DFT results

Ba5Zr2P3 (space group P-1)
functional: DFT-r2SCAN
remark: the magnetic order is undecided
net magnetic moment μ: 0.1 μ_B/atom

ZnNi3S4 (space group Pca21)
functional: r2SCAN+rVV10
net magnetic moment μ: 0.0 μ_B/atom

ScW₂CoB₃ (scandium tungsten cobalt boride) (space group Cmcm, orthorhombic)
functional: DFT-r2SCAN
remark: the magnetic order is undecided
net magnetic moment μ: 0.0 μ_B/atom

Nb₃B (niobium boride) (space group Cmcm, orthorhombic)
functional: DFT-r2SCAN
net magnetic moment μ: 0.0 μ_B/atom

Ca-Mg-Nb compound CaMg₃Nb₅ (space group I4mm, tetragonal)
functional: DFT-r2SCAN
net magnetic moment μ: 0.0 μ_B/atom

TiRu3B2 (space group Pmmn)
functional: DFT-r2SCAN
net magnetic moment μ: 0.0 μ_B/atom

TiPt₂SiS₆ (space group Pm, monoclinic)
functional: r2SCAN+rVV10
net magnetic moment μ: 0.0 μ_B/atom

Li₃LaAs₂ (lithium lanthanum arsenide) (space group P3̄m1, trigonal)
functional: r2SCAN+rVV10
net magnetic moment μ: 0.0 μ_B/atom

SiS (space group C2/c)
functional: r2SCAN+rVV10
net magnetic moment μ: 0.0 μ_B/atom

YLaSiS₅ (space group Pmc2₁, orthorhombic)
functional: r2SCAN+rVV10
net magnetic moment μ: 0.0 μ_B/atom

InTiIrO₅ (indium titanium iridium oxide) (space group P2₁2₁2₁, orthorhombic)
functional: r2SCAN+U
net magnetic moment μ: 0.0 μ_B/atom

Ba-Nd-Co compound BaNdCo₂ (space group R3m, rhombohedral)
functional: DFT-r2SCAN
remark: 4f moments left out
net magnetic moment μ: 0.0 μ_B/atom

SrRuO₄ (strontium ruthenium oxide) (space group Pbcm, orthorhombic)
functional: DFT-r2SCAN
net magnetic moment μ: 0.0 μ_B/atom

VNiTeS₃ (space group P1̄, triclinic)
functional: r2SCAN+rVV10
net magnetic moment μ: 0.2 μ_B/atom

pyrochlore Os₂Y₂O₇
functional: DFT-HSE06
remark: the magnetic order is undecided
net magnetic moment μ: 0.0 μ_B/atom

KTiS₂ (potassium titanium sulfide) (space group R3̄m, rhombohedral)
functional: DFT-HSE06
net magnetic moment μ: 0.0 μ_B/atom